{"formula": "tin substituted for copper at the (101)[010] symmetrical tilt grain boundary in theta-CuAl2", "case": "substitutional for Cu in the GB plane, 0.92 nm² per solute", "xc": "r²SCAN", "remark": "not checked against measurements; a lower structure of the clean boundary exists", "solute binding energy relative to a substitutional site in bulk CuAl2, negative if bound [eV]": -0.45}